DFT results

Crystal; Space group; System; Theory; Result; measured
AlB2-type TaB2; P6/mmm, hexagonal; -; PET-OMat-S (machine-learned potential); "c44 223.7 GPa; isotropic Poisson ratio (VRH) 0.221; longitudinal sound velocity vl (polycrystalline) 6.781 km/s; speed of sound (shear waves, polycrystal) 4.058 km/s; ΘD (elastic) 637.6 K"; Debye temperature 452 K (calorimetric, low-temperature heat capacity)
tetragonal Sr4ZnCdSi4O2S12; P-4, tetragonal; -; MACE-MPA-0 (machine-learned potential); "c44 13.42 GPa; isotropic Poisson ratio (VRH) 0.307; longitudinal sound velocity vl (polycrystalline) 4.594 km/s; speed of sound (shear waves, polycrystal) 2.423 km/s; ΘD (elastic) 281.7 K"; -
rhombohedral V2WNb2; R-3m, rhombohedral; -; MACE-MPA-0 (machine-learned potential); "c44 67.73 GPa; isotropic Poisson ratio (VRH) 0.430; longitudinal sound velocity vl (polycrystalline) 4.890 km/s; speed of sound (shear waves, polycrystal) 1.710 km/s; ΘD (elastic) 230.0 K"; -
Ga6P2AsSb3; P3m1; -; DFT-PBEsol; "c44 29.30 GPa; isotropic Poisson ratio (VRH) 0.251; Vickers hardness HV from an empirical formula 5.525 GPa; longitudinal sound velocity vl (polycrystalline) 4.617 km/s; speed of sound (shear waves, polycrystal) 2.662 km/s; ΘD (elastic) 302.3 K"; -
tetragonal RhCo2Ni2Al5; P4/mmm, tetragonal; -; MACE-MPA-0 (machine-learned potential); "c44 121.0 GPa; isotropic Poisson ratio (VRH) 0.282; longitudinal sound velocity vl (polycrystalline) 6.911 km/s; speed of sound (shear waves, polycrystal) 3.811 km/s; ΘD (elastic) 549.8 K"; -
half-Heusler HfPtPb; -; -; DFT (LDA); "c44 68.28 GPa; isotropic Poisson ratio (VRH) 0.321; longitudinal sound velocity vl (polycrystalline) 3.911 km/s; speed of sound (shear waves, polycrystal) 2.006 km/s; ΘD (elastic) 241.6 K"; -
rhombohedral LaCoH6; R-3m, rhombohedral; -; DFT-r2SCAN; "c44 40.87 GPa; ω_max(Γ) of the simulation cell 1974 cm-1; isotropic Poisson ratio (VRH) 0.233; longitudinal sound velocity vl (polycrystalline) 5.292 km/s; speed of sound (shear waves, polycrystal) 3.122 km/s; ΘD (elastic) 506.0 K"; -
TaB; Fm-3m; on the lattice of TaC; DFT-PBEsol; "c44 149.8 GPa; isotropic Poisson ratio (VRH) 0.257; longitudinal sound velocity vl (polycrystalline) 6.679 km/s; speed of sound (shear waves, polycrystal) 3.819 km/s; ΘD (elastic) 568.7 K"; -
Pd3Se2; R32; -; SevenNet-l3i5 (machine-learned potential); "c44 13.65 GPa; isotropic Poisson ratio (VRH) 0.401; longitudinal sound velocity vl (polycrystalline) 3.355 km/s; speed of sound (shear waves, polycrystal) 1.367 km/s; ΘD (elastic) 170.5 K"; -
tetragonal La2LuAg; I4/mmm, tetragonal; -; MACE-MPA-0 (machine-learned potential); "c44 24.93 GPa; isotropic Poisson ratio (VRH) 0.249; longitudinal sound velocity vl (polycrystalline) 2.767 km/s; speed of sound (shear waves, polycrystal) 1.599 km/s; ΘD (elastic) 169.7 K"; -
tetragonal Zr3C2; P4/mbm, tetragonal; -; MACE-MPA-0 (machine-learned potential); "c44 102.2 GPa; isotropic Poisson ratio (VRH) 0.283; longitudinal sound velocity vl (polycrystalline) 6.122 km/s; speed of sound (shear waves, polycrystal) 3.366 km/s; ΘD (elastic) 467.9 K"; -
SrPtAg4; P-6m2; -; SevenNet-l3i5 (machine-learned potential); "c44 26.70 GPa; isotropic Poisson ratio (VRH) 0.340; longitudinal sound velocity vl (polycrystalline) 3.460 km/s; speed of sound (shear waves, polycrystal) 1.702 km/s; ΘD (elastic) 204.6 K"; -